β-quartz germania was studied in DFT-PBE (remark: doubtful: it includes the strain energy of another functional's geometry), where its ΔH_f equals -1.50 eV/atom. Measurements on GeO2 (amorphous) find a formation enthalpy of -128.3 kcal/mol (298 K, glass).

tetragonal silver tetrafluoroaurate [I4/mcm, #140] was studied in PET-MAD-S 1.6 (machine-learned potential), where its ΔH_f equals -1.29 eV/atom.